DFT results

Q: What does DFT-LDA give for Mo3Se2S4 (No. 1) (remark: doubtful: it includes the strain energy of another functional's geometry)?
A: The energy of mixing ΔE_mix (reference states: MoSe2 and MoS2, both in space group R3m) is -1.292 meV per atom.